Computed values

With LDA, we obtain for AuSbO4 (space group C2/c) a theoretical minimum vertical band gap of 2.024 eV.
Calculations on ZnReO3 (space group R-3) with HSE06 yield a theoretical minimum vertical band gap of 1.379 eV and a harmonic mean of the directional hole effective masses of 1.288 m₀.
Calculations on NiMoP2 (space group P63/mmc) with HSE06 yield a mean atomic volume of 13.1 Å³ per atom.
Calculations on KLi2F3 (space group Immm) (+1.6% biaxial strain in the (010) plane) with evGW0@PBEsol yield a theoretical minimum vertical band gap of 11.61 eV.